Calculated properties

Task: estimate the PET-OMat-S (machine-learned potential) result for tetragonal PtIrW₂ (space group P4/mmm, tetragonal).
Answer: lowest zone-centre optic mode frequency (negative when imaginary) 91.23 cm⁻¹

Q: What does PBEsol+DMFT give for the orthorhombic FeMnGe(010) surface (space group Pmmn, orthorhombic) (7.5 Å thick layer)?
A: The largest persistent d-electron local moment in the paramagnet is 3.800 μB and the largest instantaneous d-shell magnetic moment is 3.899 μB.

Q: What does vdW-DF3-opt2 give for tetragonal CuMg₇O₈ (space group P4/mmm, tetragonal)?
A: The electronic DOS in a window of about ±0.4 eV centered on the Fermi energy is 0.136 states/eV per atom.

Q: What does GGA-PBEsol give for the tetragonal Al₄FeMn(101) surface (space group P4/mmm, tetragonal) (8.5 Å thick layer) (remark: doubtful)?
A: The electronic DOS in a window of about ±0.2 eV centered on the Fermi energy is 0.669 states/eV per atom, the spin polarization P close to the Fermi level is -4.33 % and the maximum atom-resolved spin moment is 2.703 μB.

Task: estimate the TASK result for the hexagonal AuAgCs₂Te₂(112̄0) surface (space group P6̄m2, hexagonal) (4.7 Å thick layer).
Answer: CBM depth below vacuum 0.76 eV

Task: estimate the r²SCAN result for the rhombohedral NiRhTi₂Sb₂(112̄0) surface (space group R3m, rhombohedral) (10.5 Å thick layer).
Answer: electronic DOS in a window of about ±0.2 eV centered on the Fermi energy 0.259 states/eV per atom, spin polarization P close to the Fermi level -28.67 % and maximum atom-resolved spin moment 0.644 μB

Q: What does HISS give for the monoclinic PdGeBi(100) surface (space group C2/m, monoclinic) (8.8 Å thick layer)?
A: The computed E_gap is 0.00 eV.

Q: What does TASK give for Se substituting for S in La2BiS (space group R-3m) (25% Se)?
A: The electronic DOS in a window of about ±0.4 eV centered on the Fermi energy is 0.422 states/eV per atom.

Task: estimate the HSE result for the tetragonal Cr₅Mo₄(110) surface (space group I4/mmm, tetragonal) (12.6 Å thick layer) (remark: doubtful: it includes the strain energy of another functional's geometry).
Answer: surface energy γ 3.14 J m⁻²

Task: estimate the r²SCAN result for tetragonal RhFe₄Zr₅ (space group P4/mmm, tetragonal).
Answer: electronic DOS in a window of about ±0.2 eV centered on the Fermi energy 0.796 states/eV per atom, spin polarization P close to the Fermi level -17.96 % and maximum atom-resolved spin moment 2.079 μB

Task: estimate the r2SCAN+SOC result for the tetragonal LaMg₅Ba₄(110) surface (space group P4/mmm, tetragonal) (11.8 Å thick layer) (remark: doubtful: it includes the strain energy of another functional's geometry).
Answer: surface energy γ 0.48 J m⁻²

Task: estimate the r²SCAN result for a neutral Pb-on-Y antisite (8-fold site) in Y5NiPb3 (space group P63/mcm) (36-atom cell, from the pure elements).
Answer: E_f 1.36 eV